Computed values

the gas-phase reaction Si(NMe2)3(OiPr) → Si(NMe2)3(OH) + propene was studied in ωB97M(2)//PBE0-D3(BJ) (remark: not checked against measurements), where its activation enthalpy at 298 K (one step) equals 260.4 kJ/mol. the gas-phase reaction MoO2Br2 + cyclo[NHSiH2NHSiH2] → MoO(cyclo[NSiH2NHSiH2])(OH)Br2 (second reactant: a molecular model of a silazane ring of two Si; surface modeled: silicon nitride) was studied in ωB97M-V//ωB97X-D3(BJ) (remark: not checked against measurements; a structure keeps a stray imaginary mode), where its activation enthalpy at 298 K (from separated reactants, singlet path) equals 99.6 kJ/mol. the gas-phase abstraction reaction of H atoms with PtCl2(CO)2 to give PtCl(CO)2 and HCl was studied in r2SCAN-D4//ωB97X-D3(BJ) (remark: the same calculation in ωB97M-V missed its lab check on activation energies; strong spin-orbit coupling is left out), where its activation enthalpy at 298 K (from separated reactants, doublet path) equals -54.1 kJ/mol. the gas-phase reaction Ru(EtCp)(dmpd) + Si(NH2)4 → Ru(NHSi(NH2)3)(EtCp) + Hdmpd (second reactant: a molecular model of an amino group; surface modeled: silicon nitride; Hdmpd: 2,4-dimethyl-1,3-pentadiene, dmpd: 2,4-dimethylpentadienyl) was studied in r2SCAN-D4//ωB97X-D3(BJ) (remark: not checked against measurements; the saddle lies below the separated products), where its activation enthalpy at 298 K (from separated reactants, singlet path) equals 73.0 kJ/mol. Within RPBE//PBE0-D3(BJ), the gas-phase reaction CH3N(CH3)CH2CH2NCH2 → HN(CH3)2 + CH2CHNCH2 (remark: the same calculation in ωB97M-V missed its lab check on main-group barriers) is found to have an activation enthalpy at 298 K (one step) of 193.1 kJ/mol. the gas-phase protolysis Al(C2H5)3 + HI → Al(C2H5)2I + C2H6 was studied in ωB97M-V//ωB97X-D3(BJ) (remark: this method missed its lab check on activation energies), where its activation enthalpy at 298 K (from separated reactants, singlet path) equals -3.9 kJ/mol. Within CCSD(T)//PBE0-D3(BJ), the gas-phase reaction Ti(NMe2)3(OiPr) → Ti(NMe2)3(OH) + propene (remark: not checked against measurements) is found to have an activation enthalpy at 298 K (one step) of 268.1 kJ/mol. the bimolecular gas-phase exchange MoOCl3 + SiH(CH3)3 → MoH(O)Cl2 + SiCl(CH3)3 was studied in ωB97M-V//ωB97X-D3(BJ) (remark: not checked against measurements), where its activation enthalpy at 298 K (from separated reactants, doublet path) equals 15.6 kJ/mol. the gas-phase reaction CoCp(CO) + Si(NH2)(OSiH3)3 → CoH(NHSi(OSiH3)3)Cp(CO) (second reactant: a molecular model of an amino group on oxide; surface modeled: silicon oxynitride) was studied in r2SCAN-D4//ωB97X-D3(BJ) (remark: not checked against measurements), where its activation enthalpy at 298 K (from separated reactants, triplet path) equals 89.9 kJ/mol. Within RPBE//PBE0-D3(BJ), the gas-phase reaction AlH2Cl → AlCl + H2 (remark: the same calculation in ωB97M-V missed its lab check on main-group barriers) is found to have an activation enthalpy at 298 K (one step) of 282.8 kJ/mol. Within r2SCAN-D4//ωB97X-D3(BJ), the gas-phase reaction WCl5 + Si(NH2)(OSiH3)3 → W(NH2)Cl4 + SiCl(OSiH3)3 (second reactant: a molecular model of an amino group on oxide; surface modeled: silicon oxynitride) (remark: not checked against measurements; strong spin-orbit coupling is left out) is found to have an activation enthalpy at 298 K (from separated reactants, doublet path) of 2.0 kJ/mol. Within PW6B95-D3(BJ)//ωB97X-D3(BJ), the gas-phase protolysis Ni(CH2CHCH2)2 + N2H4 → Ni(CH2CHCH2)(NH2NH) + CH3CHCH2 (remark: the same calculation in ωB97M-V missed its lab check on activation energies) is found to have an activation enthalpy at 298 K (from separated reactants, singlet path) of 69.9 kJ/mol. Within PW6B95-D3(BJ)//ωB97X-D3(BJ), the gas-phase protolysis MoH2Cp2 + CH3OH → MoH2(CH3O)Cp + CpH (remark: the same calculation in ωB97M-V missed its lab check on activation energies) is found to have an activation enthalpy at 298 K (from separated reactants, singlet path) of 169.9 kJ/mol. the gas-phase reaction Rh(Me-amd)(cod) + NH3 → Rh(NH2)(cod) + HMe-amd (Me-amd: N,N'-dimethylacetamidinato, cod: 1,5-cyclooctadiene) was studied in CCSD(T)//PBE0-D3(BJ) (remark: not checked against measurements; the saddle lies below the separated products; the reactants first form a complex; the barrier from the reactants' complex may be much higher), where its activation enthalpy at 298 K (one step, from separated reactants) equals 1.0 kJ/mol. the gas-phase reaction TiCp(OiPr)3 → TiCpH(OiPr)2 + Me2CO was studied in ωB97M-V//PBE0-D3(BJ) (remark: not checked against measurements), where its activation enthalpy at 298 K (one step) equals 200.5 kJ/mol, its Gibbs energy of activation at 298 K and 1 bar (one step) equals 205 kJ/mol, its Gibbs energy of activation at 500 K and 1 bar (one step) equals 206 kJ/mol and its Gibbs energy of activation at 700 K and 1 bar (one step) equals 207 kJ/mol. Within CCSD(T)//PBE0-D3(BJ), the gas-phase reaction B(NEtMe)3 + HF → BF(NEtMe)2 + HNEtMe (remark: not checked against measurements; the barrier from the reactants' complex may be much higher) is found to have an activation enthalpy at 298 K (one step, from separated reactants) of 48.9 kJ/mol.